First-principles data

orthorhombic GePb₂SSn₂Te₄ [#44] was studied in DFT-PBEsol, where its onset of strong absorption (10 per μm) equals 0.849 eV, its reflectance at 589 nm equals 67.97 %, its refractive index at 589 nm equals 4.007, its extinction coefficient at 589 nm equals 4.998, its refractive index at 193 nm equals 1.164 and its extinction coefficient at 193 nm equals 1.880. cubic Br₃Ca₃Sb [#221] was studied in DFT-PBEsol, where its onset of strong absorption (10 per μm) equals 2.056 eV, its reflectance at 589 nm equals 23.90 %, its refractive index at 589 nm equals 2.803, its extinction coefficient at 589 nm equals 0.520, its refractive index at 193 nm equals 1.895 and its extinction coefficient at 193 nm equals 1.214. Within rev-vdW-DF2, monoclinic As₅S₃SbSe₆ [#8] is found to have an onset of strong absorption (10 per μm) of 1.089 eV, a reflectance at 589 nm of 60.92 %, a refractive index at 589 nm of 5.908, an extinction coefficient at 589 nm of 3.571, a refractive index at 193 nm of 0.833 and an extinction coefficient at 193 nm of 1.432. Experiment gives MgO4S (orthorhombic, Cmcm) a refractive index of 1.56 (at 589 nm, single value). Within DFT-PBEsol, cubic MgO₄S [#216] is found to have an onset of strong absorption (10 per μm) of 8.108 eV, a reflectance at 589 nm of 3.006 %, a refractive index at 589 nm of 1.419, an extinction coefficient at 589 nm of 0.000, a refractive index at 193 nm of 1.579 and an extinction coefficient at 193 nm of 0.005. Within evGW0@PBEsol, cubic AgB₂C₈CuN₈ [#216] is found to have an onset of strong absorption (10 per μm) of 5.905 eV, a reflectance at 589 nm of 5.584 %, a refractive index at 589 nm of 1.619, an extinction coefficient at 589 nm of 0.000, a refractive index at 193 nm of 2.069 and an extinction coefficient at 193 nm of 0.472. Within SCAN, trigonal AlBaHSi [#156] is found to have an onset of strong absorption (10 per μm) of 1.556 eV, a reflectance at 589 nm of 43.35 %, a refractive index at 589 nm of 4.577, an extinction coefficient at 589 nm of 1.101, a refractive index at 193 nm of 0.872 and an extinction coefficient at 193 nm of 1.830. In experiments on OS2Sb2 (kermesite, P-1), the refractive index is 2.75 (at 589 nm, anisotropic crystal). Within TASK, orthorhombic OS₂Sb₂ [#36] is found to have an onset of strong absorption (10 per μm) of 2.478 eV, a reflectance at 589 nm of 29.95 %, a refractive index at 589 nm of 3.414, an extinction coefficient at 589 nm of 0.103, a refractive index at 193 nm of 1.747 and an extinction coefficient at 193 nm of 2.096. monoclinic AlRbSe₂ [#15] was studied in TASK, where its onset of strong absorption (10 per μm) equals 5.803 eV, its reflectance at 589 nm equals 8.847 %, its refractive index at 589 nm equals 1.847, its extinction coefficient at 589 nm equals 0.000, its refractive index at 193 nm equals 2.703 and its extinction coefficient at 193 nm equals 0.474. Within evGW0@PBEsol, monoclinic O₇PbTi₃ [#11] is found to have an onset of strong absorption (10 per μm) of 5.349 eV, a reflectance at 589 nm of 14.72 %, a refractive index at 589 nm of 2.245, an extinction coefficient at 589 nm of 0.000, a refractive index at 193 nm of 3.088 and an extinction coefficient at 193 nm of 1.324. Within DFT-r2SCAN, silicon-site ruthenium (Ru_{Si}) in HP3-S₂Si (substitution level 1/8) is found to have an onset of strong absorption (10 per μm) of 2.290 eV, a reflectance at 589 nm of 23.86 %, a refractive index at 589 nm of 2.899, an extinction coefficient at 589 nm of 0.162, a refractive index at 193 nm of 2.534 and an extinction coefficient at 193 nm of 1.685. Within r2SCAN50, tetragonal Mg₈S₆SeTe [#121] is found to have an onset of strong absorption (10 per μm) of 7.050 eV, a reflectance at 589 nm of 9.251 %, a refractive index at 589 nm of 1.874, an extinction coefficient at 589 nm of 0.000, a refractive index at 193 nm of 2.366 and an extinction coefficient at 193 nm of 0.058. PbGe2Si5 [Fmm2] was studied in DFT-HSE06, where its onset of strong absorption (10 per μm) equals 2.316 eV, its reflectance at 589 nm equals 40.02 %, its refractive index at 589 nm equals 4.440, its extinction coefficient at 589 nm equals 0.113, its refractive index at 193 nm equals 1.209 and its extinction coefficient at 193 nm equals 2.803. monoclinic Al₂AsIn₄P₂Sb₃ [#6] was studied in DFT-HSE06, where its onset of strong absorption (10 per μm) equals 2.101 eV, its reflectance at 589 nm equals 35.85 %, its refractive index at 589 nm equals 3.924, its extinction coefficient at 589 nm equals 0.472, its refractive index at 193 nm equals 1.078 and its extinction coefficient at 193 nm equals 2.480. monoclinic Ag₂LiS₃SeV [#8] was studied in HSEsol, where its onset of strong absorption (10 per μm) equals 2.628 eV, its reflectance at 589 nm equals 19.90 %, its refractive index at 589 nm equals 2.605, its extinction coefficient at 589 nm equals 0.111, its refractive index at 193 nm equals 1.607 and its extinction coefficient at 193 nm equals 0.713. Sodium-site lithium (Li_{Na}) in tetragonal GaNaO₂ [#122] (substitution level 1/8) was studied in DFT-PBEsol, where its onset of strong absorption (10 per μm) equals 3.926 eV, its reflectance at 589 nm equals 9.399 %, its refractive index at 589 nm equals 1.884, its extinction coefficient at 589 nm equals 0.000, its refractive index at 193 nm equals 1.631 and its extinction coefficient at 193 nm equals 0.460. Within DFT-PBEsol, SiC2N4 [Pn-3m] is found to have an onset of strong absorption (10 per μm) of 4.353 eV, a reflectance at 589 nm of 7.959 %, a refractive index at 589 nm of 1.786, an extinction coefficient at 589 nm of 0.000, a refractive index at 193 nm of 1.128 and an extinction coefficient at 193 nm of 1.137.